Computed values

## Li6MoN4 (P42/nmc), at 600 K
r²SCAN results
lattice thermal conductivity: 4.8 W/(m K)
isotopically pure lattice thermal conductivity: 4.9 W/(m K)
lattice thermal conductivity in 100 nm grains: 3.9 W/(m K)
lattice thermal diffusivity: 1.3 mm²/s
isochoric heat capacity: 3.83 MJ/(m³ K)
heat capacity weighted anharmonic linewidth percent of frequency: 3.8

## LiBaAs (P-6m2), at 600 K
r2SCAN+rVV10 results
frequency below which heat is carried in 100 nm grains (50%): 64 cm-1
frequency below which heat is carried in 100 nm grains (90%): 111 cm-1

## Cl6ErNa3 (P21/c, #14)
r2SCAN+rVV10 results
vibrational free energy (50 K): 26 meV/atom
vibrational free energy (100 K): 21 meV/atom
vibrational free energy (200 K): -3 meV/atom
vibrational free energy (298 K): -37 meV/atom
vibrational free energy (600 K): -186 meV/atom
vibrational free energy (1000 K): -443 meV/atom

## strontium hydride iodide (P4/nmm, #129)
r2SCAN+rVV10 results
rms displacement along one axis at 0 K (Sr): 0.046 Å
rms displacement along one axis at 0 K (H): 0.144 Å
rms displacement along one axis at 0 K (I): 0.045 Å